DFT results

r2SCAN+rVV10 gives monoclinic P21/c Hf0.5Zr0.5O2 co-doped with Al (6.25%) and P (6.25%) on the cation sublattice (zero stress, one Hf14Zr14Al2P2O64 special quasirandom structure (SQS)) (remark: a more distorted form of the stress-free monoclinic phase is lower) a mass density ρ of 7.384 g/cm³ and an effective polar phonon frequency ω_eff of 352 1/cm. rev-vdW-DF2 predicts that solid Mn2(C9H20N3)2(hmds)2 (C9H20N3 has SMILES CCN(CC)C(=[N-])N(CC)CC) (molecular solid, space group: P-1, formula units per primitive cell: 2) (remark: the crystal's bond lengths may be wrong, to judge by measurements) has a D_calc of 1.175 g/cm³.